When the (100) surface plane of tetragonal CuPt2Y [I4/mmm, no. 139] (4.1 Å thick layer) is calculated with HSE, the calculated band gap is 0.00 eV.
We ran HSE12s on the (10-11) surface plane of trigonal Nb10Ge7 [P-31m, no. 162] (8.4 Å thick layer) and found that its calculated band gap is 0.00 eV.
When the (110) surface plane of tetragonal WVGeSi3 [P4mm, no. 99] (4.5 Å thick layer) is calculated with HSE, the calculated band gap is 0.00 eV.
We ran AM05 on the (100) surface plane of monoclinic Ga2InBaGe [C2, no. 5] (9.7 Å thick layer) and found that its calculated band gap is 0.00 eV.